compound; case; theory; remark; result
the reaction HF* → F* + H* on Ru(0001) precovered with 3.9 CO per nm²; 1.02 nm² cell; RPBE//rev-vdW-DF2; the reactant is unbound in this method, so this means little; forward barrier Ea,fwd, referenced to the adsorbed reactant 0.45 eV
the reaction Ta(N(CH3)2)4(NH2)* → Ta(HN(CH3)2)(N(CH3)2)3(NH)* on N-terminated ε-TaN(10-11); -; r²SCAN+rVV10//rev-vdW-DF2; the same calculation in rev-vdW-DF2 missed its lab check; forward barrier Ea,fwd, referenced to the adsorbed reactant 1.13 eV
reaction Rh(EtCp)(chd)* → Rh(EtCp)* + chd* on Rh(111); chd: 1,3-cyclohexadiene; rev-vdW-DF2; "this method missed its lab check; a much lower path may exist; DFT didn't follow the whole path"; "forward barrier Ea,fwd, referenced to the adsorbed reactant 2.12 eV; apparent activation barrier, referenced to the gas-phase reactant 0.62 eV"
loss of one I atom from adsorbed Al(CH2CHCH2)I2 to the Al/Ir-terminated IrAl(110) surface, leaving Al(CH2CHCH2)I* and I*; -; r²SCAN+rVV10//rev-vdW-DF2; the same calculation in rev-vdW-DF2 missed its lab check; "forward barrier Ea,fwd, referenced to the adsorbed reactant 0.19 eV; apparent activation barrier, referenced to the gas-phase reactant -3.99 eV"
reaction Mo((CH3)3CN)2(N(CH3)2)* → Mo((CH3)3CN)(N(CH3)2)* + (CH3)3CN* on Si-terminated Mo3Si(110); -; RPBE//rev-vdW-DF2; -; forward barrier Ea,fwd, referenced to the adsorbed reactant 0.99 eV
reaction Al(dmap)I* → Al(dmap)* + I* on Al-terminated θ-CuAl2(001); dmap: 1-dimethylamino-2-propoxide; rev-vdW-DF2; "this method missed its lab check; the top lies below the separated reactants or products"; forward barrier Ea,fwd, referenced to the adsorbed reactant 0.28 eV
Al(C2H5)I2* → Al(C2H5)I* + I* on the Al-terminated Al3Ta(110) surface; -; rev-vdW-DF2; this method missed its lab check; "forward barrier Ea,fwd, referenced to the adsorbed reactant 0.32 eV; apparent activation barrier, referenced to the gas-phase reactant -1.94 eV"
SiHN(CH3)2* → N(CH3)2* + SiH* on Si-terminated NiSi2(111); -; RPBE//rev-vdW-DF2; -; forward barrier Ea,fwd, referenced to the adsorbed reactant 0.34 eV
decomposition of adsorbed Al(CH3CH(CH3)O)(CH3)2 to adsorbed Al(CH3)2 and CH3CH(CH3)O fragments on the Al-terminated (110) surface of γ-TiAl; -; rev-vdW-DF2; this method missed its lab check; "forward barrier Ea,fwd, referenced to the adsorbed reactant 0.81 eV; apparent activation barrier, referenced to the gas-phase reactant -1.09 eV"
reaction CCHCHC* → CHCHC* + C* on Mo/Si-terminated tetragonal MoSi2(110); -; optB88-vdW//rev-vdW-DF2; "the same calculation in rev-vdW-DF2 missed its lab check; the surface itself rearranges; a much lower path may exist"; forward barrier Ea,fwd, referenced to the adsorbed reactant 1.86 eV
the reaction OH* → H* + O* on Al/Ni-terminated NiAl(110); -; RPBE//rev-vdW-DF2; -; forward barrier Ea,fwd, referenced to the adsorbed reactant 0.94 eV
decomposition of surface-bound CH3CN to surface-bound CH3C and nitrogen adatom on Ir(111); -; r²SCAN+rVV10//rev-vdW-DF2; the same calculation in rev-vdW-DF2 missed its lab check; "forward barrier Ea,fwd, referenced to the adsorbed reactant 0.92 eV; apparent activation barrier, referenced to the gas-phase reactant -0.68 eV"
the reaction MoO2(NH2)Br* → MoO2(NH)Br* + H* on Mo/N-terminated β-Mo2N(001); -; RPBE//rev-vdW-DF2; -; forward barrier Ea,fwd, referenced to the adsorbed reactant 1.58 eV
scission of CH2CHCH2* into CH2CHCH* and H* on Si-terminated MnP-type RhSi(011) (cell axes ordered b < a < c); -; RPBE//rev-vdW-DF2; -; forward barrier Ea,fwd, referenced to the adsorbed reactant 0.99 eV
the reaction CH2NH2* → CH2* + NH2* on Al-terminated RuAl(100); -; RPBE//rev-vdW-DF2; a stray imaginary mode, so a lower structure may lie near; forward barrier Ea,fwd, referenced to the adsorbed reactant 1.34 eV
reaction Ni(acac)2* → Ni(acac)* + acac* on Ni/Si-terminated NiSi(111) precovered with 1.3 acac per nm²; 1.54 nm² cell, acac: acetylacetonate; RPBE//rev-vdW-DF2; "the saddle has no imaginary mode on a rigid slab; DFT didn't follow the whole path; the reactant is unbound in this method, so this means little"; forward barrier Ea,fwd, referenced to the adsorbed reactant 0.08 eV